Within DFT-r2SCAN, a H–P defect pair (H(i)–P(Te)) in CdTe (charge 0) (remark: such values missed their lab check, which had only other elements) is found to have an initial-state Cd 3d core-level binding-energy shift relative to the perfect crystal, averaged over 3 atoms 2.8 Å from the defect center of -0.17 eV, an initial-state Cd 3d BE shift vs. pristine bulk (one atom, 3.1 Å from defect center) of 0.41 eV, an initial-state Te 3d core-level binding-energy shift relative to the perfect crystal, averaged over 3 atoms 4.4 Å from the defect center of 0.15 eV, an initial-state Te 3d core-level binding-energy shift relative to the perfect crystal, averaged over 4 atoms 4.6 Å from the defect center of -0.03 eV and an initial-state Te 3d core-level binding-energy shift relative to the perfect crystal, averaged over 3 atoms 4.9 Å from the defect center of -0.09 eV.